Simulation summary

1. monoclinic Pb<sub>2</sub>KRbS<sub>3</sub> (Cm): DFT (LDA) (remark: doubtful: the cell and its end members may not have kept one structure) formation energy referenced to the C2/m phases of K<sub>2</sub>Pb<sub>2</sub>S<sub>3</sub> and Rb<sub>2</sub>Pb<sub>2</sub>S<sub>3</sub> -0.540 meV per atom